With r²SCAN+rVV10, we obtain for a 4-atom Pt cluster on hydroxylated monoclinic HfO2(-111), with 2.3 terminal OH and 2.3 bridging OH per nm² (minimum-energy piled-up or vertical arrangement) a shortest Pt-Pt bond length in the cluster of 2.45 Å, a d_min(O_surf) of 2.06 Å, a sum of the Bader charges of the cluster atoms of -0.27 e, a Hirshfeld-partitioned net spin moment on the supported cluster of 0.0 μB and a cluster/support interaction energy with the isolated cluster kept at its adsorbed geometry (positive for attraction) of 7.08 eV.